Simulation summary

formula & symmetry & theory & reflectivity for light of wavelength 450 nm [%] & reflectivity for light of wavelength 550 nm [%] & reflectivity for light of wavelength 633 nm [%] & reflectivity for light of wavelength 650 nm [%] \\
\hline
Ba1 In7 Mg5 & Imm2, #44 & r2SCAN & 78 & 75 & 73 & 72 \\
Au7 In2 Si2 Sr1 & C2/m, #12 & r2SCAN & 60 & 63 & 64 & 64 \\